Compound	Space group	Case	Functional	Result	observed
L10 MnPt	-	+1% biaxial strain in the (100) plane	PBEsol	largest spin moment on one atom 3.543 μB; energy relative to the unstrained cell 3.579 meV/atom; mean in-plane stress, positive in tension 4.150 GPa	unstrained MnPt (P4/mmm): ordered moment = 4.3 μB (for Mn, neutron diffraction)
Ga₂In₂Sn₃	P-1	-	vdW-DF-C09	density of states within about 0.2 eV of the Fermi level 0.443 states/eV per atom	-
CoLu₄O₁₂Sc₂	P1	-	HSE12s	largest spin moment on one atom 2.516 μB	-
C₂N₅Nb₇	Immm	-	r2SCAN	calculated band gap 0.0 eV	-